With DFT (r2SCAN), we obtain for an In atom (bonded to 6 O at 2.07 to 2.32 Å) in non-crystalline InGaZnO4 (defect-free, quenched sample 4) (remark: such values missed their lab check, which had only other elements; a learned potential made the glass) a ¹¹⁵In NQCC (C_Q) of -202 MHz and an EFG asymmetry parameter η of 0.82.

With RPBE, we obtain for Al substituting for Si at the Σ9 (221)[1-10] symmetric tilt grain boundary in fluorite CoSi2 (one solute atom per 1.27 nm²) (remark: not checked against measurements) a Rice-Wang ΔW_sep per solute, no solute migration to a better surface site after cleavage (< 0 embrittling) of 0.35 eV.

With r2SCAN+rVV10, we obtain for an isolated slab with 8 metal-atom layers built from bulk ferroelectric Pca21 Hf0.5Zr0.5O2 in the (011) orientation (polar axis c, Hf and Zr in alternate planes, at -1.5% biaxial strain, bare, faces named by its polarization as cut) (remark: this method missed its lab check; the film left that phase as it relaxed, and what it became depends on the search) an interlayer relaxation between cation layers 7 and 8 relative to the bulk (numbered from the positive polar surface) of -34.5 %.

Calculations on an O vacancy in amorphous In-Ga-Zn oxide (In:Ga:Zn = 10:1:1) (177-atom sample no. 7, Fermi level at the conduction band minimum, against ½O2) with hybrid DFT (HSE06) (remark: a learned potential made the glass; not checked against measurements; the highest saddle's energy is only estimated; corrected for the glass's own relaxation) yield a formation plus migration energy for long-range diffusion, from the lowest-energy site, charge state +2 of 2.32 eV.

Calculations on manganese substituted for nickel at the (011) twin boundary in MnP-structured NiSi (one solute atom per 0.66 nm²) with DFT-PBEsol (remark: not checked against measurements) yield a solute binding energy at the most stable site relative to a substitutional site in bulk NiSi, negative if bound of -0.11 eV.

Calculations on polar orthorhombic ZrO2 with Ge substituting for 6.25% of the cations ((111) film at +2% biaxial strain, one quasi-random Zr30Ge2O64 cell, single domain, axis 1 the long one and 3 along the polarization as counted from fluorite) with DFT (LDA) (remark: not checked against measurements) yield an out-of-plane d33,f of a substrate-clamped film of 2.64 pm/V.

Calculations on the reaction Si-N + H2O → Si-OH + H-N of one molecule with one Si-N bond in amorphous SiOCN (hydrogen content 11 at.%, cell composition Si40O40N18C10H14) (lowest found in a search over such bonds) with rev-vdW-DF2 on r2SCAN+rVV10 geometries (remark: the same calculation in r2SCAN+rVV10 missed its lab check on reaction energies; the glass is a bond-switching model) yield an E(product) − E(empty glass) − E(free molecule) of -1.33 eV.

Calculations on the reaction Ru(dmbd)(CO)3* → Ru(CO)3* + dmbd* on Ru(10-15) (dmbd: 2,3-dimethylbutadiene) with harmonic transition-state theory on optB88-vdW//rev-vdW-DF2 (remark: the same calculation in rev-vdW-DF2 missed its lab check on barriers; the path may rise further; it probably has a faster way to split; only an estimate, as no saddle converged) yield a log10 of the forward rate coefficient in s⁻¹ at 200 °C of 5.7, a log10 of the forward rate coefficient in s⁻¹ at 300 °C of 7.1, a log10 of the forward rate coefficient in s⁻¹ at 400 °C of 8.1, a log₁₀(k_−1/s⁻¹), reverse step, per site with θ = 1 for each reacting adsorbate, T = 300 °C of -11.5 and a log10 of the reaction probability per gas-surface collision at 300 °C of 0.0.